Simulation summary

## gas-phase ligand-exchange reaction PtCl2(CO)2 + BH3 → PtHCl(CO)2 + BH2Cl
ωB97X-D3(BJ) results
d(Pt-Cl) for the reacting bond of reactant 1: 2.28 Å
MBO(Pt–Cl) for the reacting bond in the first reactant: 0.81
q(Pt) (Hirshfeld, reactant 1): 0.33 e
B–H interatomic distance for the bond undergoing reaction in the second reactant: 1.20 Å
Mayer bond order in reactant 2 of the B–H bond involved in the reaction: 0.98
q(B) (Hirshfeld, second reactant): 0.18 e

## gas-phase ligand-exchange TS for PtCl2(CO)2 + BH3 → PtHCl(CO)2 + BH2Cl, along the singlet reaction coordinate
ωB97X-D3(BJ) results
breaking platinum–chlorine bond distance: 2.44 Å
Mayer bond order for the Pt-Cl bond being cleaved: 0.48
breaking boron–hydrogen bond distance: 1.27 Å
Mayer bond order for the B-H bond being cleaved: 0.75
forming Pt–H bond length: 1.99 Å
MBO of the forming Pt–H bond: 0.16

## gaseous PtCl⁺, triplet, cation of: platinum monochloride
ωB97X-D3(BJ) results
Pt-Cl internuclear distance: 2.130 Å

## gas-phase ligand-exchange reaction PtCl2(CO)2 + SiH3N(CH3)2 → Pt(N(CH3)2)Cl(CO)2 + SiH3Cl
ωB97X-D3(BJ) results
d(Pt-Cl) for the reacting bond of reactant 1: 2.28 Å
MBO(Pt–Cl) for the reacting bond in the first reactant: 0.81
q(Pt) (Hirshfeld, reactant 1): 0.33 e
Si–N interatomic distance for the bond undergoing reaction in the second reactant: 1.72 Å
Mayer bond order in reactant 2 of the Si–N bond involved in the reaction: 1.11
q(Si) (Hirshfeld, second reactant): 0.34 e

## product complex for the gas-phase protonolysis reaction PtCl2(CO)2 + HCOOH → Pt(HCOO)Cl(CO)2 + HCl, S = 0
ωB97X-D3(BJ) results
Pt-Cl bond length (bond that breaks during the reaction): 3.55 Å
platinum-chlorine bond order from Mayer analysis for the bond that the reaction breaks: 0.09
H-O bond length (bond that breaks during the reaction): 1.81 Å
hydrogen-oxygen bond order from Mayer analysis for the bond that the reaction breaks: 0.05
Pt–O separation for the bond created by the reaction: 2.01 Å
Pt-O Mayer bond order (bond formed by the reaction): 0.60

## gaseous PtCl2(tmeda), tmeda: tetramethylethylenediamine
PBE0-D3(BJ) results
central-atom-to-ligand Pt-Cl distance: 2.276 Å
central-atom-to-ligand Pt-N distance: 2.089 Å
intrinsic atomic orbital charge on the central Pt: 0.53 e
atoms-in-molecules (AIM) charge of the central Pt atom: 0.61 e

## gas-phase ligand-exchange TS for PtCl2(CO)2 + SiH2Cl2 → PtHCl(CO)2 + SiHCl3, along the singlet reaction coordinate
ωB97X-D3(BJ) results
breaking platinum–chlorine bond distance: 2.58 Å
Mayer bond order for the Pt-Cl bond being cleaved: 0.36
breaking silicon–hydrogen bond distance: 1.59 Å
Mayer bond order for the Si-H bond being cleaved: 0.59
forming Pt–H bond length: 1.76 Å
MBO of the forming Pt–H bond: 0.32

## the gas-phase ligand exchange Pt(acac)2 + AlCl3 → Pt(acac)Cl + Al(acac)Cl2, acac: acetylacetonate
ωB97X-D3(BJ) results
d(Pt–Cl) of the new bond in the first product: 2.22 Å
Mayer bond order of the new Pt-Cl bond in the first product: 0.96
q_Pt (Hirshfeld, product 1): 0.23 e
length of the newly formed Al–O bond in the second product: 1.80 Å
Mayer bond order of the new Al-O bond in the second product: 1.56
net charge on Al in the second product from Hirshfeld population analysis: 0.47 e

## protonolysis channel of the gas-phase PtCl2(CO)2 + CH3CH(CH3)OH reaction leading to Pt(CH3CH(CH3)O)Cl(CO)2 + HCl
ωB97X-D3(BJ) results
d(Pt-Cl) for the reacting bond of reactant 1: 2.28 Å
MBO(Pt–Cl) for the reacting bond in the first reactant: 0.81
q(Pt) (Hirshfeld, reactant 1): 0.33 e
H–O interatomic distance for the bond undergoing reaction in the second reactant: 0.96 Å
Mayer bond order in reactant 2 of the H–O bond involved in the reaction: 0.98

## the transition state of the gas-phase ligand exchange PtCl2(CO)2 + SiH(CH3)3 → PtHCl(CO)2 + SiCl(CH3)3, singlet path
ωB97X-D3(BJ) results
breaking platinum–chlorine bond distance: 2.71 Å
Mayer bond order for the Pt-Cl bond being cleaved: 0.29
breaking silicon–hydrogen bond distance: 1.72 Å
Mayer bond order for the Si-H bond being cleaved: 0.36
forming Pt–H bond length: 1.64 Å
MBO of the forming Pt–H bond: 0.54

## gaseous PtCl(CO), name: carbonylchloroplatinum
ωB97X-D3(BJ) results
Pt-Cl internuclear distance: 2.251 Å
Pt-C internuclear distance: 1.874 Å
C-Pt-Cl bond angle: 180 deg

## activated complex of the gas-phase reaction in which SiH4 silylates PtCl2(CO)2 to yield Pt(SiH3)Cl(CO)2 and HCl, elementary reaction 2 of 2 in the spin-singlet route
ωB97X-D3(BJ) results
Pt-Cl bond length (bond that breaks during the reaction): 2.51 Å
platinum-chlorine bond order from Mayer analysis for the bond that the reaction breaks: 0.42
H-Si bond length (bond that breaks during the reaction): 3.26 Å
hydrogen-silicon bond order from Mayer analysis for the bond that the reaction breaks: 0.00
Pt–Si separation for the bond created by the reaction: 2.36 Å
Pt-Si Mayer bond order (bond formed by the reaction): 0.82

## reactant-side complex along the gas-phase abstraction path from PtCl2(CO)2 + CH3 to PtCl(CO)2 + CH3Cl, doublet spin state
ωB97X-D3(BJ) results
Pt-Cl bond length (bond that breaks during the reaction): 2.30 Å
platinum-chlorine bond order from Mayer analysis for the bond that the reaction breaks: 0.80
C–Cl separation for the bond created by the reaction: 3.02 Å
C-Cl Mayer bond order (bond formed by the reaction): 0.04

## the gas-phase ligand exchange PtCl2(CO)2 + Si2H6 → PtHCl(CO)2 + SiH3SiH2Cl
ωB97X-D3(BJ) results
d(Pt-Cl) for the reacting bond of reactant 1: 2.28 Å
MBO(Pt–Cl) for the reacting bond in the first reactant: 0.81
q(Pt) (Hirshfeld, reactant 1): 0.33 e
Si–H interatomic distance for the bond undergoing reaction in the second reactant: 1.49 Å
Mayer bond order in reactant 2 of the Si–H bond involved in the reaction: 0.95
reaction-site Si charge in the second reactant from Hirshfeld population analysis: 0.2 e